Relaxed structures from a DFT study of octafluorocyclobutane adsorbed on hydroxylated rutile SnO2(110), with 4.7 terminal OH and 4.7 bridging OH per nm²

They can include metastable forms and reference structures, such as a clean host or a free molecule. Learned potentials proposed many of the starting structures, and made any amorphous part.

A slab (C4F8H24O108Sn48), relaxed in r2SCAN+rVV10 with the first 90 atoms held:
192
Lattice="11.7086 0 0 4.0184 10.9974 0 0 0 36" pbc="T T F"
H 0.828 0.143 5.003
H 3.453 1.976 5.006
H 6.062 3.806 5
H 8.692 5.643 5.003
H 11.317 7.475 5.007
H 13.927 9.304 5.001
O 2.922 1.295 5.444
O 5.537 3.125 5.444
O 8.164 4.962 5.444
O 10.786 6.794 5.445
O 13.402 8.622 5.445
O 4.319 10.459 5.444
H 6.565 1.755 5.693
H 9.187 3.588 5.692
H 11.807 5.422 5.694
H 2.718 7.256 5.695
H 5.341 9.089 5.694
H 7.963 10.921 5.693
O 7.095 1.01 6.107
O 9.716 2.843 6.107
O 12.337 4.676 6.109
O 3.249 6.51 6.108
O 5.871 8.343 6.108
O 8.492 10.176 6.108
O 9.669 0.12 7.24
O 12.29 1.953 7.241
O 3.202 3.786 7.242
O 5.824 5.619 7.24
O 8.445 7.452 7.241
O 11.066 9.284 7.242
Sn 2.659 1.777 7.392
Sn 5.279 3.61 7.392
Sn 7.901 5.443 7.391
Sn 10.522 7.275 7.392
Sn 13.143 9.109 7.392
Sn 4.056 10.942 7.392
Sn 8.5 1.793 7.465
Sn 11.122 3.626 7.466
Sn 2.034 5.459 7.466
Sn 4.655 7.292 7.465
Sn 7.277 9.125 7.465
Sn 9.898 10.958 7.466
O 4.719 1.633 7.638
O 7.339 3.466 7.635
O 9.961 5.299 7.638
O 12.582 7.132 7.638
O 3.494 8.965 7.635
O 6.116 10.798 7.637
O 7.262 0.776 8.745
O 9.883 2.609 8.745
O 12.504 4.442 8.746
O 3.417 6.274 8.745
O 6.038 8.107 8.745
O 8.659 9.94 8.746
O 11.658 0.071 9.449
O 2.571 1.904 9.449
O 5.192 3.738 9.449
O 7.813 5.571 9.449
O 10.434 7.403 9.45
O 13.056 9.236 9.45
Sn 1.314 0.911 10.747
O 5.114 1.058 10.712
Sn 3.936 2.744 10.747
O 7.735 2.891 10.712
Sn 6.556 4.577 10.747
O 10.356 4.724 10.713
Sn 9.178 6.41 10.747
O 12.977 6.557 10.713
Sn 11.799 8.243 10.747
O 3.89 8.39 10.713
Sn 14.42 10.076 10.748
O 6.511 10.223 10.714
Sn 7.173 0.904 10.802
Sn 9.794 2.737 10.802
Sn 12.415 4.57 10.802
Sn 3.328 6.403 10.802
Sn 5.949 8.236 10.802
Sn 8.57 10.069 10.803
O 9.226 0.759 10.857
O 11.847 2.592 10.857
O 2.76 4.425 10.857
O 5.381 6.258 10.858
O 8.002 8.091 10.858
O 10.623 9.924 10.857
O 2.657 1.782 12.054
O 5.278 3.615 12.054
O 7.899 5.448 12.054
O 10.52 7.28 12.055
O 13.141 9.114 12.055
O 4.054 10.947 12.054
O 7.123 0.977 12.847
O 9.744 2.809 12.847
O 12.365 4.642 12.848
O 3.278 6.475 12.848
O 5.898 8.308 12.849
O 8.519 10.14 12.848
O 9.642 0.166 14.043
O 12.263 1.997 14.044
O 3.175 3.831 14.045
O 5.796 5.664 14.044
O 8.417 7.496 14.044
O 11.038 9.329 14.044
Sn 11.695 0.02 14.101
Sn 2.607 1.853 14.1
Sn 5.228 3.686 14.101
Sn 7.849 5.519 14.1
Sn 10.47 7.351 14.1
Sn 13.092 9.185 14.1
Sn 5.844 0.013 14.153
O 4.666 1.699 14.19
Sn 8.467 1.847 14.154
O 7.287 3.532 14.19
Sn 11.087 3.679 14.153
O 9.908 5.364 14.191
Sn 13.708 5.513 14.156
O 12.529 7.198 14.189
Sn 4.62 7.345 14.155
O 3.443 9.031 14.191
Sn 7.241 9.177 14.155
O 6.063 10.864 14.191
O 7.211 0.85 15.448
O 9.832 2.685 15.453
O 12.453 4.513 15.45
O 3.365 6.352 15.454
O 5.985 8.182 15.454
O 8.606 10.016 15.451
O 11.608 0.146 16.158
O 2.518 1.98 16.158
O 5.14 3.815 16.158
O 7.759 5.646 16.158
O 10.381 7.477 16.155
O 13.006 9.311 16.154
O 5.063 1.12 17.261
O 7.685 2.953 17.261
O 10.307 4.787 17.269
O 12.921 6.618 17.25
O 3.841 8.453 17.275
O 6.459 10.285 17.266
Sn 1.282 0.961 17.438
Sn 3.903 2.793 17.437
Sn 6.524 4.626 17.439
Sn 9.145 6.46 17.436
Sn 11.765 8.293 17.433
Sn 14.386 10.126 17.438
Sn 7.125 0.973 17.501
Sn 9.743 2.811 17.512
Sn 12.366 4.642 17.505
Sn 3.273 6.479 17.512
Sn 5.9 8.307 17.512
Sn 8.519 10.142 17.509
O 9.202 0.802 17.657
O 11.822 2.636 17.667
O 2.735 4.468 17.66
O 5.349 6.299 17.673
O 7.976 8.133 17.661
O 10.595 9.964 17.654
O 2.688 1.744 18.796
O 5.324 3.555 18.792
O 7.93 5.41 18.795
O 10.55 7.244 18.793
O 13.166 9.079 18.79
O 4.084 10.91 18.797
H 3.221 1 19.21
H 5.862 2.8 19.186
H 8.457 4.663 19.212
H 11.081 6.499 19.205
H 13.697 8.324 19.198
H 4.613 10.166 19.212
O 6.868 1.448 19.448
O 9.476 3.292 19.46
O 12.12 5.144 19.454
O 2.947 6.961 19.455
O 5.656 8.801 19.461
O 8.263 10.627 19.457
H 2.353 6.296 19.837
H 6.322 0.779 19.885
H 8.938 2.615 19.896
H 11.622 4.457 19.919
H 5.17 8.108 19.927
H 7.727 9.949 19.895
F 3.214 4.302 20.717
F 5.45 5.846 20.666
F 4.711 2.229 21.436
F 6.903 3.758 21.409
C 3.825 4.46 21.891
C 5.119 5.363 21.865
C 4.697 3.225 22.329
C 5.987 4.128 22.31
F 2.94 4.842 22.817
F 5.092 6.353 22.762
F 4.393 2.749 23.538
F 6.558 4.273 23.508

A slab (C4F8H24O108Sn48), relaxed in r2SCAN+rVV10 with the first 90 atoms held:
192
Lattice="11.7086 0 0 4.0184 10.9974 0 0 0 36" pbc="T T F"
H 0.828 0.143 5.003
H 3.453 1.976 5.006
H 6.062 3.806 5
H 8.692 5.643 5.003
H 11.317 7.475 5.007
H 13.927 9.304 5.001
O 2.922 1.295 5.444
O 5.537 3.125 5.444
O 8.164 4.962 5.444
O 10.786 6.794 5.445
O 13.402 8.622 5.445
O 4.319 10.459 5.444
H 6.565 1.755 5.693
H 9.187 3.588 5.692
H 11.807 5.422 5.694
H 2.718 7.256 5.695
H 5.341 9.089 5.694
H 7.963 10.921 5.693
O 7.095 1.01 6.107
O 9.716 2.843 6.107
O 12.337 4.676 6.109
O 3.249 6.51 6.108
O 5.871 8.343 6.108
O 8.492 10.176 6.108
O 9.669 0.12 7.24
O 12.29 1.953 7.241
O 3.202 3.786 7.242
O 5.824 5.619 7.24
O 8.445 7.452 7.241
O 11.066 9.284 7.242
Sn 2.659 1.777 7.392
Sn 5.279 3.61 7.392
Sn 7.901 5.443 7.391
Sn 10.522 7.275 7.392
Sn 13.143 9.109 7.392
Sn 4.056 10.942 7.392
Sn 8.5 1.793 7.465
Sn 11.122 3.626 7.466
Sn 2.034 5.459 7.466
Sn 4.655 7.292 7.465
Sn 7.277 9.125 7.465
Sn 9.898 10.958 7.466
O 4.719 1.633 7.638
O 7.339 3.466 7.635
O 9.961 5.299 7.638
O 12.582 7.132 7.638
O 3.494 8.965 7.635
O 6.116 10.798 7.637
O 7.262 0.776 8.745
O 9.883 2.609 8.745
O 12.504 4.442 8.746
O 3.417 6.274 8.745
O 6.038 8.107 8.745
O 8.659 9.94 8.746
O 11.658 0.071 9.449
O 2.571 1.904 9.449
O 5.192 3.738 9.449
O 7.813 5.571 9.449
O 10.434 7.403 9.45
O 13.056 9.236 9.45
Sn 1.314 0.911 10.747
O 5.114 1.058 10.712
Sn 3.936 2.744 10.747
O 7.735 2.891 10.712
Sn 6.556 4.577 10.747
O 10.356 4.724 10.713
Sn 9.178 6.41 10.747
O 12.977 6.557 10.713
Sn 11.799 8.243 10.747
O 3.89 8.39 10.713
Sn 14.42 10.076 10.748
O 6.511 10.223 10.714
Sn 7.173 0.904 10.802
Sn 9.794 2.737 10.802
Sn 12.415 4.57 10.802
Sn 3.328 6.403 10.802
Sn 5.949 8.236 10.802
Sn 8.57 10.069 10.803
O 9.226 0.759 10.857
O 11.847 2.592 10.857
O 2.76 4.425 10.857
O 5.381 6.258 10.858
O 8.002 8.091 10.858
O 10.623 9.924 10.857
O 2.657 1.782 12.054
O 5.278 3.615 12.054
O 7.899 5.448 12.054
O 10.52 7.28 12.055
O 13.141 9.114 12.055
O 4.054 10.947 12.054
O 7.124 0.976 12.848
O 9.743 2.808 12.848
O 12.366 4.641 12.847
O 3.278 6.474 12.848
O 5.9 8.308 12.848
O 8.521 10.14 12.848
O 9.643 0.164 14.044
O 12.262 1.996 14.045
O 3.176 3.831 14.045
O 5.797 5.663 14.043
O 8.417 7.496 14.046
O 11.04 9.329 14.046
Sn 11.695 0.018 14.102
Sn 2.607 1.852 14.1
Sn 5.229 3.685 14.101
Sn 7.85 5.517 14.1
Sn 10.471 7.351 14.1
Sn 13.093 9.184 14.101
Sn 5.846 0.013 14.154
O 4.667 1.699 14.19
Sn 8.466 1.845 14.156
O 7.288 3.531 14.19
Sn 11.086 3.677 14.152
O 9.909 5.364 14.191
Sn 13.708 5.512 14.155
O 12.531 7.197 14.188
Sn 4.622 7.344 14.151
O 3.443 9.029 14.191
Sn 7.242 9.177 14.156
O 6.064 10.862 14.189
O 12.452 4.513 15.448
O 7.212 0.85 15.453
O 9.832 2.684 15.454
O 3.368 6.352 15.452
O 5.984 8.18 15.453
O 8.61 10.015 15.451
O 11.606 0.141 16.16
O 2.52 1.977 16.154
O 5.143 3.813 16.157
O 7.761 5.642 16.158
O 10.383 7.475 16.155
O 13.011 9.309 16.158
O 12.922 6.616 17.244
O 5.065 1.12 17.264
O 7.685 2.952 17.267
O 10.308 4.785 17.273
O 3.844 8.449 17.294
O 6.461 10.285 17.25
Sn 1.283 0.958 17.435
Sn 3.903 2.791 17.434
Sn 6.524 4.625 17.441
Sn 9.146 6.457 17.436
Sn 11.766 8.29 17.432
Sn 14.388 10.123 17.445
Sn 7.124 0.975 17.51
Sn 9.745 2.807 17.513
Sn 12.367 4.64 17.502
Sn 3.277 6.471 17.508
Sn 5.905 8.307 17.509
Sn 8.521 10.14 17.507
O 2.734 4.462 17.645
O 7.982 8.13 17.65
O 9.201 0.799 17.665
O 11.823 2.633 17.663
O 5.355 6.301 17.677
O 10.598 9.964 17.659
O 2.689 1.74 18.792
O 5.307 3.574 18.796
O 7.931 5.409 18.797
O 10.551 7.244 18.793
O 13.168 9.069 18.797
O 4.087 10.909 18.8
H 3.221 0.992 19.203
H 5.836 2.828 19.209
H 8.462 4.662 19.209
H 11.082 6.504 19.211
H 13.688 8.315 19.206
H 4.619 10.171 19.219
O 6.864 1.456 19.459
O 9.479 3.287 19.46
O 12.141 5.14 19.453
O 2.936 6.89 19.455
O 5.706 8.828 19.453
O 8.249 10.617 19.454
H 2.314 6.222 19.789
H 6.341 0.774 19.903
H 8.944 2.608 19.895
H 11.654 4.453 19.929
H 7.687 9.946 19.87
H 5.284 8.132 19.972
F 3.42 8.918 21.451
F 5.048 6.799 21.683
F 3.28 5.518 21.918
F 13.397 7.679 21.984
C 2.973 7.942 22.245
C 3.868 6.647 22.304
C 3.245 8.191 23.775
C 3.988 6.81 23.865
F 4.061 9.23 23.988
F 5.234 6.867 24.334
F 3.285 5.888 24.531
F 13.864 8.299 24.534

A slab (C4F8H24O108Sn48), relaxed in r2SCAN+rVV10 with the first 90 atoms held:
192
Lattice="11.7086 0 0 4.0184 10.9974 0 0 0 36" pbc="T T F"
H 0.828 0.143 5.003
H 3.453 1.976 5.006
H 6.062 3.806 5
H 8.692 5.643 5.003
H 11.317 7.475 5.007
H 13.927 9.304 5.001
O 2.922 1.295 5.444
O 5.537 3.125 5.444
O 8.164 4.962 5.444
O 10.786 6.794 5.445
O 13.402 8.622 5.445
O 4.319 10.459 5.444
H 6.565 1.755 5.693
H 9.187 3.588 5.692
H 11.807 5.422 5.694
H 2.718 7.256 5.695
H 5.341 9.089 5.694
H 7.963 10.921 5.693
O 7.095 1.01 6.107
O 9.716 2.843 6.107
O 12.337 4.676 6.109
O 3.249 6.51 6.108
O 5.871 8.343 6.108
O 8.492 10.176 6.108
O 9.669 0.12 7.24
O 12.29 1.953 7.241
O 3.202 3.786 7.242
O 5.824 5.619 7.24
O 8.445 7.452 7.241
O 11.066 9.284 7.242
Sn 2.659 1.777 7.392
Sn 5.279 3.61 7.392
Sn 7.901 5.443 7.391
Sn 10.522 7.275 7.392
Sn 13.143 9.109 7.392
Sn 4.056 10.942 7.392
Sn 8.5 1.793 7.465
Sn 11.122 3.626 7.466
Sn 2.034 5.459 7.466
Sn 4.655 7.292 7.465
Sn 7.277 9.125 7.465
Sn 9.898 10.958 7.466
O 4.719 1.633 7.638
O 7.339 3.466 7.635
O 9.961 5.299 7.638
O 12.582 7.132 7.638
O 3.494 8.965 7.635
O 6.116 10.798 7.637
O 7.262 0.776 8.745
O 9.883 2.609 8.745
O 12.504 4.442 8.746
O 3.417 6.274 8.745
O 6.038 8.107 8.745
O 8.659 9.94 8.746
O 11.658 0.071 9.449
O 2.571 1.904 9.449
O 5.192 3.738 9.449
O 7.813 5.571 9.449
O 10.434 7.403 9.45
O 13.056 9.236 9.45
Sn 1.314 0.911 10.747
O 5.114 1.058 10.712
Sn 3.936 2.744 10.747
O 7.735 2.891 10.712
Sn 6.556 4.577 10.747
O 10.356 4.724 10.713
Sn 9.178 6.41 10.747
O 12.977 6.557 10.713
Sn 11.799 8.243 10.747
O 3.89 8.39 10.713
Sn 14.42 10.076 10.748
O 6.511 10.223 10.714
Sn 7.173 0.904 10.802
Sn 9.794 2.737 10.802
Sn 12.415 4.57 10.802
Sn 3.328 6.403 10.802
Sn 5.949 8.236 10.802
Sn 8.57 10.069 10.803
O 9.226 0.759 10.857
O 11.847 2.592 10.857
O 2.76 4.425 10.857
O 5.381 6.258 10.858
O 8.002 8.091 10.858
O 10.623 9.924 10.857
O 2.657 1.782 12.054
O 5.278 3.615 12.054
O 7.899 5.448 12.054
O 10.52 7.28 12.055
O 13.141 9.114 12.055
O 4.054 10.947 12.054
O 7.123 0.976 12.847
O 9.745 2.809 12.847
O 12.366 4.642 12.848
O 3.278 6.474 12.848
O 5.899 8.307 12.848
O 8.52 10.14 12.848
O 9.643 0.165 14.044
O 12.264 1.996 14.044
O 3.176 3.83 14.045
O 5.797 5.663 14.044
O 8.418 7.495 14.045
O 11.039 9.328 14.044
Sn 11.696 0.019 14.101
Sn 2.608 1.852 14.1
Sn 5.229 3.685 14.101
Sn 7.85 5.518 14.1
Sn 10.471 7.35 14.1
Sn 13.093 9.184 14.1
Sn 5.845 0.012 14.153
O 4.667 1.698 14.19
Sn 8.468 1.846 14.153
O 7.288 3.531 14.19
Sn 11.088 3.678 14.153
O 9.909 5.363 14.191
Sn 13.709 5.512 14.155
O 12.53 7.197 14.189
Sn 4.621 7.344 14.155
O 3.443 9.03 14.19
Sn 7.242 9.176 14.155
O 6.064 10.863 14.19
O 7.212 0.849 15.448
O 9.833 2.683 15.452
O 12.454 4.512 15.45
O 3.366 6.351 15.454
O 5.986 8.18 15.454
O 8.607 10.014 15.451
O 11.609 0.144 16.158
O 2.52 1.979 16.158
O 5.141 3.813 16.157
O 7.761 5.644 16.158
O 10.382 7.476 16.155
O 13.008 9.309 16.154
O 5.064 1.118 17.26
O 7.686 2.951 17.262
O 10.308 4.785 17.269
O 12.923 6.616 17.251
O 3.843 8.451 17.275
O 6.461 10.283 17.266
Sn 1.283 0.959 17.438
Sn 3.905 2.791 17.437
Sn 6.525 4.624 17.439
Sn 9.146 6.458 17.436
Sn 11.767 8.291 17.432
Sn 14.388 10.124 17.438
Sn 7.126 0.971 17.501
Sn 9.745 2.808 17.511
Sn 12.368 4.64 17.506
Sn 3.275 6.477 17.512
Sn 5.902 8.306 17.512
Sn 8.521 10.14 17.508
O 9.203 0.8 17.657
O 11.823 2.634 17.666
O 2.737 4.466 17.66
O 5.351 6.297 17.672
O 7.978 8.131 17.66
O 10.597 9.963 17.653
O 2.689 1.743 18.797
O 5.325 3.553 18.792
O 7.933 5.409 18.794
O 10.551 7.243 18.793
O 13.168 9.076 18.79
O 4.085 10.908 18.797
H 3.222 0.999 19.211
H 5.862 2.797 19.186
H 8.46 4.661 19.21
H 11.082 6.499 19.206
H 13.699 8.32 19.198
H 4.615 10.164 19.212
O 6.868 1.445 19.448
O 9.479 3.289 19.459
O 12.12 5.138 19.455
O 2.95 6.96 19.455
O 5.659 8.801 19.46
O 8.266 10.624 19.457
H 2.361 6.292 19.839
H 6.325 0.774 19.885
H 8.942 2.613 19.897
H 11.615 4.454 19.915
H 5.175 8.108 19.929
H 7.732 9.947 19.896
F 3.235 4.308 20.747
F 5.466 5.85 20.66
F 6.931 3.766 21.394
F 4.738 2.237 21.459
C 3.859 4.471 21.914
C 5.152 5.373 21.866
C 4.737 3.238 22.346
C 6.026 4.141 22.305
F 2.985 4.856 22.849
F 5.138 6.367 22.758
F 6.612 4.292 23.495
F 4.448 2.768 23.561
